{"compound": "TaW4Cr4", "space_group": "I4/mmm", "method": "r2SCAN+SOC", "density of states within about 0.2 eV of the Fermi energy [states/eV per atom]": 0.492}
{"compound": "CoPtCu6", "space_group": "P-6m2", "method": "DFT (LDA)", "density of states within about 0.2 eV of the Fermi energy [states/eV per atom]": 0.835, "spin polarisation near the Fermi level [%]": -56.91, "largest single-site spin moment (m_max) [μB]": 1.227}
{"compound": "F₆NiRu", "space_group": "P312", "system": "under uniaxial strain of -1% in the [11̄00] direction", "method": "DFT (r2SCAN)", "density of states within about 0.2 eV of the Fermi energy [states/eV per atom]": 0.621, "spin polarisation near the Fermi level [%]": -100, "largest single-site spin moment (m_max) [μB]": 1.771, "strain energy Es [meV per atom]": 2.821, "tension-positive uniaxial stress [GPa]": -1.378}
{"compound": "Cu₂Mo₅", "space_group": "C2/m", "method": "DFT (r2SCAN)", "density of states within about 0.2 eV of the Fermi energy [states/eV per atom]": 0.655}
{"compound": "Ni6Ga2Al", "space_group": "C2/m", "method": "r2SCAN+rVV10", "density of states within about 0.2 eV of the Fermi energy [states/eV per atom]": 0.769}
{"compound": "La₃Te₄", "space_group": "R3̄m", "method": "hybrid DFT (HSE06)", "density of states within about 0.2 eV of the Fermi energy [states/eV per atom]": 0.294}
{"compound": "Co₃W", "space_group": "P6̄m2", "method": "DFT-PBEsol", "density of states within about 0.2 eV of the Fermi energy [states/eV per atom]": 1.132, "Fermi-surface average of vF [10⁵ m/s]": 2.770, "spin polarisation near the Fermi level [%]": -25.07, "largest single-site spin moment (m_max) [μB]": 1.648, "orbital contribution to the magnetic moment of the most magnetic element [μB]": 0.085}
{"compound": "Hf3Pt", "space_group": "Pm-3n", "method": "DFT (LDA)", "density of states within about 0.2 eV of the Fermi energy [states/eV per atom]": 1.119}